Within r2SCAN meta-GGA, hexagonal Tl2Ag2SeTe (P-6m2) is found to have a density of 8.097 g/cm³, a mean distance to the nearest neighbour of 2.947 Å, a lattice constant a of 4.682 Å, a lattice constant c of 8.979 Å and a mean distance from the Tl site to its 12 nearest neighbours of 3.515 Å.

tetragonal SrGa3Si (I4mm) was studied in r2SCAN meta-GGA, where its density equals 5.212 g/cm³, its lattice constant a equals 4.543 Å and its mean distance from the Ga site to its first shell of neighbours equals 2.598 Å.